Simulation summary

According to r2SCAN+rVV10//rev-vdW-DF2, Ru(tmm)(CO)3 adsorbed on Ru(0001) precovered with 3.1 tmm per nm² (1.59 nm² cell, tmm: trimethylenemethane) (remark: the same calculation in rev-vdW-DF2 missed its lab check on clean surfaces; an adsorbed state may be short-lived; it binds differently on the clean surface) has a weakening of adsorption relative to the clean surface (positive if weaker) of 3.42 eV.
At the rev-vdW-DF2 level, the dissociation of adsorbed CH3NH into adsorbed CH2NH and H on the Al/Ni-terminated NiAl(110) surface shows a r(C···H) of the scissile bond in the transition structure of 1.58 Å, an absolute value of the transition-state imaginary frequency, frozen slab of 982 cm⁻¹, a Bader charge on the adsorbate in the transition state (net) of -1.09 e and a ZPE correction to the forward barrier of -0.17 eV.